According to r2SCAN+rVV10, the etch step H(g) → H (on its neighbour Si), with none of the surface's bonds parted (the first reaction of H• near the Si-Si back bond of (*Si)3SiH) on mono-H-terminated Si(111), one H per top-layer Si (in-plane supercell area: 1.15 nm2) has a zero-point correction to the reaction energy (from the separated reactants to the product) of 0.13 eV.

According to r2SCAN+rVV10, the reaction BH* → B* + H* (decomposition of an adsorbed fragment; the group's H moves to a surface Ge atom that is two bonds from its site) bridging the two atoms of one dimer (Ge and Ge) on Ge monolayer on Si(001)-(2×1), bare except at the reaction site (2.36 nm² simulation cell) (remark: other bonds change too) has a zero-point correction to the reaction energy of -0.04 eV.